At the PBEsol level, Sn2SiGe3 [No. 156] (+2% (0001) biaxial strain, out-of-plane dimension fixed) shows a mean distance to the closest neighbouring atom of 2.549 Å, a minimum first-shell distance around Sn of 2.633 Å and a longest Sn bond length in the first coordination shell of 2.671 Å.
At the PBEsol level, Fe5Pt2Ni3 intermetallic [No. 123] (+1% (001) biaxial strain, out-of-plane dimension fixed) shows a mean distance to the closest neighbouring atom of 2.533 Å, a minimum first-shell distance around Pt of 2.618 Å and a longest Pt bond length in the first coordination shell of 2.668 Å.
At the PBEsol level, Ca2TiTaO6 [P4/mmm] (on the lattice of Sr2TiTaO6) shows a mean distance to the closest neighbouring atom of 2.108 Å and an avg. NN distance at the Ca site (12 neighbors) of 2.811 Å.
At the PBE+D3(BJ) level, VPtSSe3 [No. 156] ([1-100]–[0001] shear strain: +1.5%) shows a mean distance to the closest neighbouring atom of 2.469 Å, a minimum first-shell distance around Se of 2.487 Å and a longest Se bond length in the first coordination shell of 2.554 Å.
According to PBE, a two-dimensional structure of ordered Ge0.5Sn0.5I2 has a mean distance to the closest neighbouring atom of 3.078 Å, a vertical height h between the lowest and highest atoms of 3.654 Å, a cell parameter a of 4.422 Å, a b of 7.732 Å and an avg. NN distance at the Ge site (6 neighbors) of 3.055 Å.
According to PBE, strontium tin oxide (SrSnO3) [No. 221] (lattice fixed to that of BaSnO3) has a mean distance to the closest neighbouring atom of 2.268 Å and an avg. NN distance at the Sr site (12 neighbors) of 2.962 Å.
According to PBE, B2 CoGa (lattice fixed to that of CoAl) has a mean distance to the closest neighbouring atom of 2.469 Å and an avg. NN distance at the Ga site (8 neighbors) of 2.469 Å.
According to PBE+D3(BJ), PtSSe [No. 11] (lattice fixed to that of HfSSe) has a mean distance to the closest neighbouring atom of 2.439 Å and an avg. NN distance at the Pt site (6 neighbors) of 2.464 Å.
At the PBEsol level, CrTiCO [No. 8] (lattice fixed to that of CrTiCN) shows a mean distance to the closest neighbouring atom of 2.007 Å and an avg. NN distance at the O site (6 neighbors) of 2.163 Å.
According to PBEsol, La4ZnAs4O [No. 215] (+3% (001) biaxial strain, out-of-plane dimension fixed) has a mean distance to the closest neighbouring atom of 2.451 Å, a minimum first-shell distance around La of 2.407 Å and a longest La bond length in the first coordination shell of 2.407 Å.
According to PBE, sodium niobium oxide (NaNbO3) [No. 160] (+3.6% (11-20) biaxial strain, out-of-plane dimension fixed) has a mean distance to the closest neighbouring atom of 2.006 Å, a minimum first-shell distance around Na of 2.518 Å and a longest Na bond length in the first coordination shell of 2.558 Å.
According to rev-vdW-DF2, Ge4SSe2Te [Pm] (+1% uniaxial strain along [010], other dimensions held) has a mean distance to the closest neighbouring atom of 2.560 Å, a minimum first-shell distance around Se of 2.575 Å and a longest Se bond length in the first coordination shell of 2.628 Å.
At the PBEsol level, Ge2SiN4 [No. 6] ([001]–[010] shear strain: +1.2%) shows a mean distance to the closest neighbouring atom of 1.786 Å, a minimum first-shell distance around N of 1.737 Å and a longest N bond length in the first coordination shell of 1.874 Å.
At the r²SCAN level, barium molybdenum sulfide (BaMoS4) [No. 88] (uniaxial ε_[001] = -3%, ε⊥ = 0) shows a mean distance to the closest neighbouring atom of 2.358 Å, a minimum first-shell distance around Ba of 3.228 Å and a longest Ba bond length in the first coordination shell of 3.238 Å.
At the PBE level, ScLaCrGa6 intermetallic [No. 216] (lattice fixed to that of SmLaCrGa6) shows a mean distance to the closest neighbouring atom of 2.682 Å and an avg. NN distance at the Sc site (12 neighbors) of 3.190 Å.
According to PBEsol, cadmium zinc indium oxide (CdZn2In2O6) [No. 160] (+1.6% (11-20) biaxial strain, out-of-plane dimension fixed) has a mean distance to the closest neighbouring atom of 2.063 Å, a minimum first-shell distance around In of 2.010 Å and a longest In bond length in the first coordination shell of 2.281 Å.
At the PBEsol level, Al3PAsSb [No. 44] (lattice fixed to that of Ga3PAsSb) shows a mean distance to the closest neighbouring atom of 2.453 Å and an avg. NN distance at the Al site (4 neighbors) of 2.487 Å.
At the PBE level, Mg2GeSiN4 [Pc] (+1.5% uniaxial strain along [001], other dimensions held) shows a mean distance to the closest neighbouring atom of 1.877 Å, a minimum first-shell distance around Ge of 1.861 Å and a longest Ge bond length in the first coordination shell of 1.887 Å.
According to PBEsol, hafnium zirconium tungsten carbide (HfZr3WC5) [No. 160] (uniaxial ε_[11-20] = +3%, ε⊥ = 0) has a mean distance to the closest neighbouring atom of 2.275 Å, a minimum first-shell distance around Hf of 2.285 Å and a longest Hf bond length in the first coordination shell of 2.343 Å.
According to PBE, a two-dimensional structure of PTeAsSe2 (εyy = +6%, other strain components zero, y in-plane and ⊥ shortest lattice vector) has a mean distance to the closest neighbouring atom of 2.497 Å, a vertical height h between the lowest and highest atoms of 5.435 Å, a minimum first-shell distance around Te of 2.622 Å and a longest Te bond length in the first coordination shell of 2.806 Å.
According to PBE, GdGa2AlO6 [Cm] (on the lattice of InGa2AlO6) has a mean distance to the closest neighbouring atom of 1.861 Å and an avg. NN distance at the Gd site (6 neighbors) of 2.248 Å.
According to PBEsol, a two-dimensional structure of calcium chloride (CaCl2) (+3% in-plane uniaxial strain perpendicular to the shortest lattice vector) has a mean distance to the closest neighbouring atom of 2.726 Å, a vertical height h between the lowest and highest atoms of 2.732 Å, a minimum first-shell distance around Cl of 2.726 Å, a longest Cl bond length in the first coordination shell of 2.757 Å and an in-plane lateral strain of -0.582 %.
According to rev-vdW-DF2, a two-dimensional structure of W2Sn2STe7 has a mean distance to the closest neighbouring atom of 2.684 Å, a vertical height h between the lowest and highest atoms of 9.805 Å, a cell parameter a of 3.643 Å, a b of 7.433 Å and an average distance from the Sn site to its first coordination shell of 3.092 Å.
At the PBEsol level, HgBiAlTe4 [I-4] (on the lattice of HgInAlTe4) shows a mean distance to the closest neighbouring atom of 2.715 Å and an avg. NN distance at the Bi site (4 neighbors) of 3.015 Å.
At the PBE level, Pt (-1.5% (001) biaxial strain, out-of-plane dimension fixed) shows a mean distance to the closest neighbouring atom of 2.763 Å, a minimum first-shell distance around Pt of 2.763 Å and a longest Pt bond length in the first coordination shell of 2.785 Å.
At the PBEsol level, NiCoAl2 intermetallic [No. 123] (lattice fixed to that of RuCoAl2) shows a mean distance to the closest neighbouring atom of 2.509 Å and an avg. NN distance at the Ni site (8 neighbors) of 2.536 Å.
At the PBE level, Mn3Ir intermetallic [No. 194] (uniaxial ε_[1-100] = +4.5%, ε⊥ = 0) shows a mean distance to the closest neighbouring atom of 2.473 Å, a minimum first-shell distance around Mn of 2.425 Å and a longest Mn bond length in the first coordination shell of 2.889 Å.
According to PBEsol, ordered Ge0.5Si0.5O2 [No. 82] (-3% equibiaxial strain in (001)) (remark: doubtful) has a mean distance to the closest neighbouring atom of 1.661 Å.
According to PBEsol, strontium ruthenium lead oxide (Sr2RuPbO6) [No. 123] (lattice fixed to that of Ba2RuPbO6) has a mean distance to the closest neighbouring atom of 2.184 Å and an avg. NN distance at the Sr site (12 neighbors) of 2.960 Å.
According to r2SCAN+rVV10, Ge2SeTe [Pmn21] (+2.25% shear strain between [001] and [010]) has a mean distance to the closest neighbouring atom of 2.638 Å and a longest Se bond length in the first coordination shell of 2.606 Å.
At the PBE level, WMoN2 [Pmm2] (+3% biaxial strain in the (001) plane, other dimensions held) shows a mean distance to the closest neighbouring atom of 2.213 Å, a minimum first-shell distance around N of 2.177 Å and a longest N bond length in the first coordination shell of 2.280 Å.
According to PBE+D3(BJ), TiSnS3Se [No. 156] (+2.4% (0001) biaxial strain, out-of-plane dimension fixed) has a mean distance to the closest neighbouring atom of 2.539 Å, a minimum first-shell distance around Se of 2.612 Å and a longest Se bond length in the first coordination shell of 2.612 Å.